Simulation summary

formula; case; theory; remark; initial-state Zn 1s core-level shift (CLS) from the mean Zn binding energy in the defect-free film [eV]; Zn 1s binding energy shift in the initial-state approximation, relative to the same atom without the defect [eV]
reduced-density amorphous InGaZnO₄ (ρ = 5.53 g cm⁻³); "Zn atom (bonded to 4 O; 3.50 Å from the defect) at an O vacancy (charge +2; the missing O was bonded to 3 Ga and 1 Zn; nearest metals Ga at 2.1 Å, Zn at 2.3 Å, Ga at 2.4 Å, Ga at 2.4 Å and Ga at 3.1 Å)"; r2SCAN; "not checked against measurements; a learned potential made the glass; without the cell's charged background, about 0.2 eV higher per unit of positive charge; with the core hole its sign may differ"; 0.44; 0.26